{"compound": "Sr2Pd4Zn5", "space_group": "Fmmm", "system": "neutral Pd vacancy, 33-atom cell, from the pure elements", "method": "r²SCAN+SOC", "remark": "doubtful: it includes the strain energy of another functional's geometry", "defect formation enthalpy ΔH_f [eV]": 1.68}